[r2SCAN+rVV10] CuHgIS (space group Pna2₁): electron effective mass along c = 0.20 m₀, me* along b = 0.27 m₀, electron m* (∥ a) = 0.32 m₀
[r2SCAN+rVV10] BiCaCl₆In (space group P3̄1c): average Ca Bader charge = 1.60 e, average Bi Bader charge = 1.76 e, average In Bader charge = 0.85 e, average Cl Bader charge = -0.70 e